Simulation summary

| Crystal | System | Theory | Remark | Nuclear quadrupole coupling constant C_Q of ⁷¹Ga [MHz] | η (EFG) |
|---|---|---|---|---|---|
| InGaZnO4 in the amorphous state | Ga atom (bonded to 5 O; 3.88 Å from the defect) at interstitial H (charge -1; as H on metal; nearest metals Ga at 1.6 Å, Zn at 1.8 Å, Ga at 2.9 Å, In at 3.0 Å and Ga at 3.2 Å) | DFT-r2SCAN | such values missed their lab check; a learned potential made the glass; usually not the lowest form at this charge; the sign means little, as η is near 1 | 10.1 | 0.99 |